Simulation summary

ZrO₂(101) surface (P4₂/nmc, No. 137), tetragonal structure, 17.8 Å slab, relaxed in the 1×1 cell, cut between atomic planes 1.17 Å apart, with O outermost on both sides, for the Zr atom 0.82 Å below the outermost atom | r2SCAN | atomic displacement along the outward surface normal from the bulk-truncated position: 0.01 Å | lateral atomic relaxation from the bulk-truncated position: 0.11 Å | net Bader charge: 2.65 e | shortest Zr-O interatomic distance: 2.043 Å
gaseous Pt(CO)2(thf)⁻, doublet, in loosely held pieces, anion of: dicarbonyl(tetrahydrofuran)platinum | ωB97X-D3(BJ) | d_min(Pt–C): 1.889 Å
HfF4(100), ligand transfer F* + HBr → Br* + HF, which hands Br to a top Hf atom (originally bonded to 6 F), 1.52 nm² cell | transition-state theory on rev-vdW-DF2//r2SCAN+rVV10 (remark: r2SCAN+rVV10 missed its lab check on barriers; a lower path may exist; the products lie above the transition state) | base-10 logarithm of the forward rate per unoccupied site in s⁻¹, from the gas at 1 Torr, 150 °C: 1.6 | base-10 logarithm of the forward rate per unoccupied site in s⁻¹, from the gas at 1 Torr, 250 °C: 1.7 | base-10 logarithm of the forward rate per unoccupied site in s⁻¹, from the gas at 1 Torr, 350 °C: 1.8 | log10 of the surface reaction rate constant in s⁻¹ at 150 °C, from the adsorbed state: 6.9 | log10 of the surface reaction rate constant in s⁻¹ at 250 °C, from the adsorbed state: 8.0 | log10 of the surface reaction rate constant in s⁻¹ at 350 °C, from the adsorbed state: 8.7
Ru(0001), with a quarter layer of O in hcp hollows (2×2), band of the umbrella of CH3 bonded to Ru (one mode per cell) at the reacting site after the step Pt(MeCp)Me3 → Pt(MeCp)Me2* + Me*, 1.0 nm² cell | rev-vdW-DF2 (remark: not checked against measurements; the product may have lower forms) | infrared intensity per cell for polarization perpendicular to the surface: 0.4 km/mol